{"formula": "LaFrO2", "sg": "R3m", "xc": "HSE06", "electronic part of the relative permittivity (εel)": 3.83, "frequency of the lowest-lying optical mode [cm^-1]": 34, "maximum phonon frequency ω_max [cm^-1]": 440}